We ran r2SCAN meta-GGA on an In atom (with a share of the trapped electrons; neighbours O at 2.06, 2.22, 2.28 and 2.31 Å; nearest metal Ga at 2.62 Å; 1.58 Å from the defect) at an O vacancy (charge 0; the missing O was bonded to 2 In and 2 Ga; nearest metals In at 1.6 Å, Ga at 2.0 Å, Ga at 2.4 Å, In at 2.6 Å and Zn at 2.9 Å) in amorphous InGaZnO4 (remark: not checked against measurements; a learned potential made the glass; with the core hole its sign may differ) and found that its In 1s BE shift (initial state only) vs. mean In BE of the defect-free film is 0.32 eV and its initial-state In 1s core-level binding energy shift relative to the same atom in the defect-free structure is 0.28 eV.